Relaxed structures from a DFT study of interstitial Cu at the perfect screw dislocation in InP (F-43m)

They can include metastable forms and reference structures, such as a clean host or a free molecule. Learned potentials proposed many of the starting structures, and made any amorphous part.

The defect in the dipole's cell (CuIn288P288, charge +1), relaxed in r2SCAN:
577
Lattice="22.1075 -20.4519 2.0873 21.4886 20.4519 -2.0897 0 0 16.707" pbc="T T T"
In 31.32 10.649 -1.017
P 14.395 9.729 -0.818
P 28.892 9.864 -0.782
In 14.391 7.171 -0.709
P 26.486 6.435 -0.577
P 21.65 9.803 -0.567
In 16.801 10.595 -0.645
In 24.056 10.682 -0.604
P 16.802 13.154 -0.628
In 26.463 14.115 -0.639
P 19.252 6.371 -0.537
In 21.654 7.248 -0.51
P 24.054 13.238 -0.541
In 19.207 14.025 -0.521
In 19.278 3.82 -0.368
In 26.497 3.883 -0.392
P 19.187 16.579 -0.371
In 21.587 17.464 -0.337
In 17.102 0.4 -0.036
In 42.367 0.417 0.002
In 24.137 0.453 -0.01
P 21.494 20.01 -0.045
In 6.03 0.498 0.107
P 26.737 -3.813 0.434
In 14.7 -3.078 0.418
In 31.21 0.575 0.388
P 5.92 3.035 0.418
In 29.142 -2.933 0.538
In 37.426 3.763 0.452
P 12.349 -4.049 0.741
P 35.028 2.855 0.664
In 8.329 3.844 0.683
In 12.287 -6.566 0.822
P 8.331 6.41 0.789
P 31.635 -7.225 0.87
In 32.553 7.239 0.923
P 10.753 9.767 1.021
P 32.552 9.797 1.034
In 10.748 7.202 1.137
P 9.839 -7.247 1.187
In 34.045 -6.406 1.228
In 13.181 10.563 1.246
P 34.024 -3.829 1.317
P 30.112 6.516 1.277
In 27.684 10.723 1.332
P 13.232 2.885 1.383
In 30.128 3.987 1.374
P 15.618 6.331 1.412
P 27.695 13.28 1.417
P 11.156 -0.617 1.524
In 18.023 7.201 1.531
In 25.271 7.293 1.511
P 18.021 9.758 1.457
P 25.276 9.848 1.474
In 20.427 10.632 1.519
In 15.594 13.985 1.458
P 4.95 -3.781 1.638
In 36.45 -3.051 1.621
In 7.348 -2.876 1.562
In 15.628 3.774 1.585
P 22.869 6.409 1.589
P 20.423 13.188 1.563
In 22.827 14.066 1.563
P 27.749 3.021 1.677
P 22.8 16.618 1.731
P 20.491 2.964 1.755
In 22.884 3.855 1.754
P 36.349 -0.503 2.003
In 13.464 0.378 2.009
P 18.193 -0.471 2.127
P 25.332 -0.418 2.112
In 20.577 0.421 2.086
In 38.759 0.389 2.083
In 2.386 0.457 2.073
In 27.702 0.461 2.065
P 7.249 -0.356 2.169
P 20.811 -17.488 2.398
In 23.212 -16.601 2.41
P 23.094 -3.841 2.406
In 18.279 -3.02 2.396
P 15.882 -3.897 2.533
In 25.49 -2.958 2.469
P 38.673 2.926 2.496
In 4.721 3.875 2.523
P 23.183 -14.046 2.565
In 18.338 -13.257 2.606
In 25.591 -13.179 2.648
In 20.737 -9.826 2.618
P 20.725 -7.269 2.566
In 23.13 -6.396 2.577
P 15.927 -14.128 2.713
P 18.329 -10.699 2.671
P 25.589 -10.618 2.677
P 28.003 -7.184 2.731
In 15.893 -6.451 2.671
P 30.455 -3.752 2.722
In 11.041 -3.02 2.701
In 27.998 -9.746 2.821
P 9.556 3.12 2.843
In 33.8 3.809 2.84
In 13.489 -9.855 2.888
P 13.489 -7.303 2.926
In 30.423 -6.335 2.911
P 33.789 6.368 2.959
In 9.493 0.585 3.092
In 31.25 0.656 3.231
In 31.331 10.681 3.159
P 35.301 -7.336 3.287
In 8.629 -6.326 3.32
P 11.987 6.336 3.275
In 11.99 3.766 3.398
In 28.885 7.337 3.39
P 14.397 9.73 3.371
P 28.901 9.885 3.399
P 8.667 -3.755 3.517
In 32.853 -3.045 3.467
P 31.362 3.19 3.455
In 14.4 7.173 3.475
In 16.805 10.591 3.535
In 26.458 14.106 3.537
P 19.239 6.358 3.641
P 26.491 6.45 3.594
P 21.643 9.798 3.61
In 24.049 10.676 3.573
P 16.808 13.148 3.555
P 24.05 13.231 3.635
P 37.702 -3.911 3.678
P 16.85 2.917 3.728
In 26.505 3.897 3.729
In 21.642 7.242 3.666
In 19.213 14.024 3.659
In 40.098 -3.025 3.823
In 3.712 -2.948 3.771
In 19.253 3.802 3.811
P 19.194 16.579 3.813
In 21.591 17.469 3.847
P 24.112 3.01 3.857
P 40.033 -0.475 4.108
P 3.547 -0.414 4.148
P 21.504 20.015 4.146
P 21.799 -0.444 4.185
P 29.035 -0.336 4.175
In 16.89 0.382 4.15
In 35.319 0.388 4.197
In 42.419 0.421 4.158
In 5.917 0.455 4.24
In 24.165 0.467 4.171
P 14.456 -0.49 4.258
P 24.428 -17.451 4.48
In 19.591 -16.644 4.512
P 19.495 -3.876 4.493
In 21.889 -2.992 4.475
P 26.743 -3.786 4.598
In 14.635 -3.034 4.595
P 33.005 -0.624 4.625
P 5.947 3.016 4.595
In 37.467 3.787 4.637
P 19.56 -14.088 4.678
P 26.803 -14.022 4.742
In 21.967 -13.211 4.661
P 21.957 -10.652 4.709
P 17.117 -7.301 4.743
P 24.359 -7.221 4.684
In 19.52 -6.429 4.652
In 29.14 -2.88 4.682
In 14.724 -13.27 4.836
In 17.125 -9.855 4.774
In 24.367 -9.782 4.752
In 26.768 -6.35 4.784
P 35.066 2.892 4.822
In 29.211 -13.176 4.93
P 14.719 -10.72 4.932
P 29.21 -10.619 4.925
P 12.196 -3.777 4.892
In 8.329 3.958 4.904
P 31.639 -7.258 5.036
In 12.233 -6.368 4.992
P 8.317 6.49 4.978
In 32.553 7.241 5.09
In 31.633 -9.821 5.155
P 10.755 9.777 5.198
P 32.55 9.798 5.205
In 10.755 7.215 5.31
P 9.834 -7.208 5.369
In 34.092 -6.584 5.376
P 34.163 -4.059 5.424
In 13.185 10.552 5.447
In 30.081 3.981 5.528
P 30.113 6.513 5.46
In 27.675 10.715 5.513
P 13.214 2.823 5.598
P 15.609 6.309 5.599
P 18.019 9.751 5.638
P 27.676 13.266 5.601
In 15.6 13.971 5.644
In 7.369 -2.92 5.716
In 18.015 7.191 5.712
In 25.265 7.289 5.683
P 25.269 9.842 5.652
In 20.426 10.63 5.699
P 20.427 13.188 5.744
In 22.833 14.07 5.742
P 4.955 -3.795 5.812
In 36.517 -3.091 5.785
P 27.713 3.061 5.847
In 15.612 3.745 5.779
P 22.865 6.41 5.763
P 20.489 2.965 5.924
In 22.881 3.859 5.919
P 22.813 16.625 5.91
In 9.465 0.55 6.044
P 18.193 -0.481 6.222
P 36.583 -0.546 6.166
In 20.571 0.42 6.221
In 27.735 0.518 6.175
P 7.125 -0.415 6.297
P 25.38 -0.407 6.287
In 38.923 0.396 6.254
In 2.401 0.458 6.286
In 13.354 0.342 6.444
P 20.814 -17.489 6.573
In 23.214 -16.605 6.584
P 23.111 -3.831 6.592
In 18.267 -3.025 6.555
In 25.511 -2.953 6.647
P 23.185 -14.05 6.741
P 15.873 -3.909 6.666
P 38.698 2.92 6.676
In 4.721 3.874 6.674
In 18.348 -13.244 6.786
In 25.592 -13.18 6.826
In 20.744 -9.818 6.799
P 20.732 -7.26 6.75
In 15.892 -6.462 6.83
In 23.139 -6.389 6.757
P 15.938 -14.111 6.902
P 18.335 -10.688 6.856
P 25.582 -10.622 6.852
P 27.986 -7.213 6.899
P 30.405 -3.819 6.852
P 33.033 -0.668 6.865
In 13.486 -9.856 7.023
In 27.995 -9.775 6.991
P 13.479 -7.302 7.022
P 9.545 2.984 6.973
In 33.823 3.8 6.984
In 30.405 -6.39 7.072
In 11.044 -3.129 7.134
P 33.772 6.356 7.131
In 31.319 10.653 7.338
In 32.843 -3.202 7.388
P 11.97 6.336 7.449
P 35.307 -7.353 7.504
In 8.606 -6.347 7.513
P 11.152 -0.615 7.618
P 31.355 3.129 7.583
In 11.941 3.77 7.551
In 28.876 7.326 7.57
P 14.397 9.717 7.562
P 28.891 9.868 7.579
P 8.615 -3.791 7.732
In 31.06 0.66 7.661
In 14.392 7.161 7.657
In 16.805 10.584 7.718
P 16.807 13.141 7.743
In 26.461 14.116 7.721
P 19.25 6.374 7.821
P 26.479 6.451 7.774
In 21.652 7.252 7.846
P 21.648 9.806 7.791
In 24.054 10.683 7.752
P 24.053 13.239 7.817
In 19.211 14.018 7.84
P 37.708 -3.927 7.878
In 3.726 -2.933 7.946
P 16.884 2.929 7.911
In 26.472 3.905 7.916
In 40.101 -3.035 8.009
P 24.09 3.004 8.03
In 19.275 3.823 7.987
P 19.194 16.572 8
In 21.591 17.463 8.026
In 35.226 0.354 8.157
P 40.065 -0.489 8.322
P 3.634 -0.396 8.339
In 17.098 0.403 8.322
In 24.147 0.46 8.334
P 21.508 20.008 8.328
P 14.769 -0.537 8.409
P 21.764 -0.438 8.354
P 28.939 -0.427 8.362
In 42.432 0.421 8.354
In 6.033 0.499 8.462
In 21.877 -2.987 8.648
P 24.427 -17.447 8.659
In 19.607 -16.635 8.695
P 19.477 -3.868 8.666
In 21.973 -13.21 8.837
In 19.507 -6.424 8.828
P 26.752 -3.801 8.777
In 14.699 -3.076 8.773
P 5.922 3.037 8.773
In 37.43 3.741 8.805
P 19.566 -14.084 8.856
P 26.807 -14.021 8.92
P 21.96 -10.654 8.886
In 24.369 -9.786 8.931
P 17.099 -7.292 8.923
P 24.36 -7.226 8.862
In 29.177 -2.984 8.885
In 14.709 -13.255 9.016
In 17.109 -9.851 8.953
In 26.769 -6.366 8.96
P 35.008 2.827 8.979
In 8.33 3.846 9.037
In 29.209 -13.157 9.14
P 14.691 -10.694 9.108
P 29.211 -10.603 9.113
P 12.348 -4.048 9.097
P 8.332 6.413 9.143
P 31.634 -7.243 9.212
In 12.286 -6.564 9.177
In 31.639 -9.811 9.335
In 32.554 7.227 9.277
P 10.75 9.773 9.377
P 32.547 9.785 9.386
P 9.838 -7.244 9.542
In 34.063 -6.47 9.531
P 34.07 -3.91 9.544
In 10.749 7.207 9.491
P 30.117 6.472 9.621
In 13.172 10.588 9.611
P 13.232 2.887 9.74
In 30.062 3.939 9.72
In 27.685 10.717 9.696
P 15.617 6.334 9.781
P 18.02 9.758 9.822
P 25.275 9.847 9.831
P 27.695 13.274 9.776
In 15.582 13.995 9.812
In 36.473 -3.055 9.94
In 7.346 -2.875 9.92
P 11.153 -0.616 9.88
In 15.627 3.776 9.947
P 22.868 6.408 9.943
In 18.024 7.201 9.892
In 25.267 7.293 9.87
In 20.426 10.632 9.88
P 20.42 13.187 9.928
In 22.825 14.065 9.923
P 4.948 -3.78 9.998
P 27.692 3.044 10.016
P 20.489 2.963 10.107
In 22.881 3.856 10.107
P 22.796 16.616 10.096
P 36.42 -0.504 10.263
P 25.358 -0.424 10.447
In 13.46 0.38 10.365
In 20.58 0.42 10.438
In 38.817 0.379 10.395
In 2.396 0.457 10.436
In 27.703 0.517 10.392
P 18.195 -0.473 10.479
P 7.246 -0.355 10.528
In 18.279 -3.022 10.75
P 20.822 -17.487 10.757
In 23.22 -16.598 10.766
P 23.106 -3.839 10.76
In 25.51 -2.968 10.825
P 23.184 -14.045 10.921
P 20.726 -7.27 10.919
In 23.132 -6.396 10.931
P 15.882 -3.9 10.887
P 38.667 2.912 10.853
In 4.725 3.877 10.879
In 18.332 -13.264 10.961
In 25.592 -13.182 11.002
P 18.325 -10.705 11.025
P 25.584 -10.622 11.031
In 20.735 -9.829 10.973
In 15.892 -6.454 11.025
P 15.917 -14.146 11.065
P 27.989 -7.199 11.083
P 30.417 -3.807 11.066
In 11.039 -3.02 11.056
In 13.485 -9.862 11.242
In 27.992 -9.758 11.174
P 9.557 3.124 11.197
In 33.793 3.764 11.189
P 13.487 -7.309 11.279
In 30.413 -6.38 11.26
P 33.049 -0.523 11.344
P 33.77 6.33 11.31
In 9.491 0.588 11.448
In 31.33 10.667 11.515
In 32.833 -3.068 11.595
P 11.986 6.345 11.631
P 35.28 -7.305 11.652
In 8.628 -6.328 11.676
P 14.385 9.759 11.737
P 31.321 3.164 11.797
In 11.991 3.773 11.753
In 14.394 7.195 11.835
In 28.899 7.295 11.754
P 28.906 9.85 11.752
P 8.666 -3.757 11.873
In 16.799 10.606 11.893
In 24.05 10.673 11.93
P 16.791 13.164 11.916
In 26.458 14.105 11.892
P 37.672 -3.9 12.036
P 19.241 6.354 11.998
P 26.49 6.446 11.95
In 21.644 7.239 12.024
P 21.645 9.794 11.967
P 24.051 13.228 11.991
In 19.199 14.031 12.017
In 3.708 -2.947 12.132
P 16.853 2.914 12.083
In 26.486 3.9 12.117
In 40.076 -3.026 12.179
In 31.042 0.713 12.154
P 24.103 2.999 12.208
In 19.257 3.799 12.167
P 19.169 16.586 12.176
In 21.572 17.469 12.205
In 35.282 0.426 12.408
P 40.015 -0.478 12.468
P 3.545 -0.414 12.515
P 21.808 -0.45 12.529
P 28.871 -0.421 12.543
In 16.892 0.378 12.503
In 42.403 0.416 12.52
In 24.179 0.455 12.522
P 21.478 20.015 12.513
P 14.456 -0.492 12.611
In 5.916 0.457 12.602
P 24.432 -17.45 12.837
P 19.496 -3.881 12.845
In 21.891 -2.997 12.828
In 19.584 -16.647 12.866
In 14.634 -3.037 12.948
P 19.555 -14.092 13.033
In 21.963 -13.214 13.015
P 24.353 -7.228 13.04
In 19.516 -6.435 13.005
P 26.741 -3.801 12.963
P 5.949 3.019 12.951
In 37.434 3.773 12.994
P 26.806 -14.02 13.097
P 21.952 -10.656 13.064
In 17.116 -9.866 13.127
In 24.363 -9.788 13.107
P 17.113 -7.311 13.096
In 26.763 -6.365 13.144
In 29.162 -2.968 13.084
In 14.708 -13.293 13.19
P 12.194 -3.782 13.245
P 35.026 2.884 13.194
In 29.215 -13.17 13.285
P 14.709 -10.739 13.284
P 29.214 -10.612 13.279
In 12.231 -6.374 13.346
In 8.331 3.964 13.259
P 8.32 6.498 13.333
P 31.635 -7.241 13.395
In 31.636 -9.804 13.511
In 32.549 7.213 13.458
Cu 32.97 -0.529 13.569
P 10.753 9.795 13.555
P 32.546 9.776 13.558
P 9.833 -7.22 13.722
In 34.063 -6.456 13.713
P 34.055 -3.906 13.74
In 10.758 7.23 13.665
P 30.118 6.451 13.824
In 13.167 10.624 13.797
P 13.215 2.823 13.95
P 15.61 6.311 13.947
In 27.678 10.705 13.859
P 27.679 13.258 13.95
In 30.082 3.909 13.997
In 25.269 7.281 14.048
P 18.018 9.753 13.988
P 25.272 9.835 14.005
In 15.573 14.01 13.996
In 36.452 -3.041 14.118
In 7.369 -2.921 14.07
In 15.613 3.746 14.131
P 22.869 6.402 14.117
In 18.016 7.193 14.064
In 20.425 10.631 14.051
P 20.424 13.189 14.094
In 22.831 14.07 14.093
P 4.956 -3.796 14.167
P 27.694 3.034 14.211
P 20.495 2.96 14.279
In 22.889 3.85 14.283
P 22.81 16.625 14.258
In 9.467 0.551 14.398
P 36.444 -0.498 14.487
P 18.197 -0.486 14.571
P 25.359 -0.415 14.648
In 20.578 0.413 14.57
In 38.822 0.38 14.585
In 2.381 0.456 14.647
In 27.724 0.506 14.622
P 7.128 -0.416 14.654
In 13.355 0.341 14.796
P 20.808 -17.492 14.927
In 23.208 -16.607 14.937
P 23.105 -3.838 14.947
In 18.266 -3.03 14.906
P 15.871 -3.915 15.017
In 25.505 -2.957 15.013
P 38.676 2.914 15.028
In 4.718 3.875 15.028
P 23.184 -14.052 15.094
In 18.336 -13.253 15.14
P 20.727 -7.267 15.104
In 23.133 -6.395 15.114
In 25.592 -13.18 15.179
P 18.327 -10.696 15.21
P 25.583 -10.623 15.206
In 20.737 -9.824 15.154
In 15.889 -6.468 15.182
P 15.925 -14.123 15.256
In 27.996 -9.772 15.346
P 27.989 -7.211 15.258
P 30.421 -3.805 15.253
P 9.546 2.985 15.326
In 13.48 -9.868 15.378
P 13.476 -7.312 15.374
In 30.406 -6.371 15.437
In 33.727 3.756 15.416
In 11.045 -3.13 15.486
P 33.766 6.33 15.497
P 32.975 -0.56 15.747
In 32.843 -3.077 15.831
P 11.971 6.338 15.799
P 35.262 -7.262 15.859
In 8.607 -6.352 15.864
In 11.943 3.772 15.902
In 28.88 7.32 15.92
P 11.153 -0.616 15.97
P 31.325 2.978 16.015
P 8.617 -3.795 16.084
P 37.651 -3.885 16.223
In 3.722 -2.933 16.296
P 16.887 2.926 16.26
In 40.058 -3.021 16.364
P 24.101 3 16.393
In 35.174 0.353 16.616
P 39.977 -0.475 16.679
P 3.63 -0.397 16.689
P 21.753 -0.442 16.71
P 28.9 -0.419 16.72
P 14.772 -0.539 16.759
P 24.422 -17.448 17.012
In 19.586 -16.644 17.044
P 19.471 -3.871 17.019
In 21.87 -2.989 17.001
P 19.56 -14.09 17.207
In 21.967 -13.216 17.188
P 21.957 -10.659 17.239
P 24.355 -7.233 17.217
In 19.503 -6.427 17.182
P 26.807 -14.02 17.274
In 17.103 -9.856 17.307
In 24.366 -9.791 17.285
P 17.095 -7.296 17.276
In 26.764 -6.369 17.318
In 14.695 -13.267 17.372
In 29.209 -13.152 17.495
P 14.686 -10.703 17.462
P 29.214 -10.597 17.469
In 31.64 -9.795 17.695
